When a freestanding polar orthorhombic (Pmn2_1) HfO$_{2}$ (100) slab with 8 cation layers (indexed with a = 3.4 Å, b = 5.1 Å, c = 3.8 Å, coverage of 2 H$_{2}$O per 39 Å² on each surface) is calculated with r²SCAN on r²SCAN+rVV10 geometries (remark: not checked against measurements), the energy with respect to the bulk monoclinic (P21/c) phase and isolated H$_{2}$O at 0 K is 210.8 meV per cation and the bulk energy difference ΔE, parent phase minus monoclinic (P21/c) phase is 125.0 meV per cation.

When a T-phase (P42/nmc) ZrO$_{2}$ (001) film with 2 layers of metal ions and vacuum on both sides (indexed with a = 3.6 Å, b = 3.6 Å, c = 5.2 Å, coverage of 2 H$_{2}$O per 26 Å² on each surface) is calculated with HSE06 on r²SCAN+rVV10 geometries (remark: not checked against measurements; it may have no barrier to the lower form; only metastable), the energy with respect to the bulk monoclinic (P21/c) phase and isolated H$_{2}$O at 0 K is 188.6 meV per cation.

When a freestanding (101)-oriented monoclinic Hf$_{0.5}$Zr$_{0.5}$O$_{2}$ (P21/c) thin film with a thickness of 8 cation layers (alternating Hf/Zr layers, coverage of 2 H$_{2}$O per 41 Å² surface cell on each side) is calculated with PBEsol on r²SCAN+rVV10 geometries (remark: not checked against measurements), the energy with respect to the bulk monoclinic (P21/c) phase and isolated H$_{2}$O at 0 K is 95.5 meV per cation.